Simulation summary

Within r2SCAN, a freestanding (112̄0) thin film (t = 0.65 nm) of MoP in P6̄m2, No. 187 (4 layers of atoms, upper face decorated with ordered fluorine adatoms at an areal density of 5.6 nm⁻²) (remark: not checked against measurements) is found to have an E_ads per F atom (vs. ½ F₂, negative = exothermic, ZPE excluded) of -4.19 eV.